When CoCl₂* + SiH₃* -> CoCl* + SiH₃Cl* on Co/Si-terminated CoSi (100) is calculated with rev-vdW-DF2, the length of the breaking Co-Cl bond in the transition state is 2.72 Å, the Cl···Si distance in the TS geometry (bond making) is 2.81 Å, the magnitude of the imaginary frequency at the transition state in the rigid-slab approximation is 140 cm-1, the net charge on the adsorbate at the saddle point (Bader partitioning) is -0.69 e and the ZPVE correction to the forward barrier height is -0.01 eV.